Calculated properties

Calculations on szomolnokite (FeSO4·H2O) with HSE06 yield an ε_inf of 2.62, a real part of the refractive index of 1.62, a birefringence Δn of 0.077, a sub-bandgap reflectance of 0.056 and a clamped-ion polarisability of 7.71 Å³ per formula unit. Measurements on FeSO4·H2O (C2/c) find a refractive index of 1.623 (szomolnokite, at 589 nm).
With r2SCAN, we obtain for MgZr(SO4)3 (R3c) (remark: signs depend on the cell's orientation) an ionic part of the EO coefficient r13 of -1.73 pm/V, an ionic part of the EO coefficient r22 of -1.05 pm/V, an ionic part of the EO coefficient r33 of 0.74 pm/V and an ionic part of the EO coefficient r51 of -0.11 pm/V.
Calculations on CdInPSe (R3m) with r2SCAN+rVV10 yield a vibrational Helmholtz energy A_vib at 50 K of 29 meV per atom, a vibrational Helmholtz energy A_vib at 100 K of 24 meV per atom, a vibrational Helmholtz energy A_vib at 200 K of 1 meV per atom, a vibrational Helmholtz energy A_vib at 298 K of -33 meV per atom, a vibrational Helmholtz energy A_vib at 600 K of -179 meV per atom and a vibrational Helmholtz energy A_vib at 1000 K of -432 meV per atom.
With r2SCAN, we obtain for Ga2TaSbO8 (Cmmm) (at 600 K) a lattice thermal conductivity along the a axis of 6.6 W/mK, a phonon thermal conductivity along b of 4.8 W/mK and a lattice thermal conductivity along the c axis of 8.3 W/mK.